First-principles data

| Compound | Symmetry | Method | Mean Bader effective charge QB of K [e] | Mean Bader effective charge QB of Cr [e] | Mean Bader effective charge QB of S [e] | Mean Bader effective charge QB of O [e] |
|---|---|---|---|---|---|---|
| monoclinic K2CrO3(SO4) | P2_1/c | r²SCAN | 0.90 | 2.18 | 4.02 | -1.14 |